First-principles data

Task: estimate the r2SCAN result for a Zn atom (bonded to 5 O; to 4 O without the defect; 2.65 Å from the defect) at interstitial H (charge -1; as a hydroxyl; nearest metals Zn at 2.7 Å, In at 2.7 Å, Ga at 3.0 Å, Ga at 3.1 Å and In at 3.2 Å) in low-density a-InGaZnO$_{4}$ (ρ = 5.24 g/cm³) (remark: such values missed their lab check; a learned potential made the glass; metals trap two of the electrons, and in HSE06 such forms are almost never as stable as charge +1; includes a lasting rearrangement of the glass).
Answer: quadrupole coupling C_Q of ⁶⁷Zn 26.5 MHz and field-gradient asymmetry η 0.64

Task: estimate the r2SCAN result for a Zn atom (neighbours O at 1.98, 1.99, 2.15 and 2.16 Å; H at 1.74 Å; nearest metal Zn at 2.60 Å; 1.74 Å from the defect) at interstitial H (charge -1; as H on metal; nearest metals Zn at 1.7 Å, Zn at 1.7 Å, Zn at 1.8 Å, In at 2.9 Å and Zn at 3.3 Å) in amorphous InGaZnO_x (In/Ga/Zn molar ratio 5/1/6) (remark: such values missed their lab check; a learned potential made the glass; usually not the lowest form at this charge; includes a lasting rearrangement of the glass).
Answer: quadrupole coupling C_Q of ⁶⁷Zn 13.7 MHz and field-gradient asymmetry η 0.66

Task: estimate the HSE06 on r2SCAN geometries result for a Zn atom (bonded to 4 O at 1.89 to 2.07 Å) in amorphous In-Zn oxide (In:Zn = 1:3) (defect-free, quenched sample 2) (remark: such values missed their lab check; a learned potential made the glass).
Answer: quadrupole coupling C_Q of ⁶⁷Zn -19.1 MHz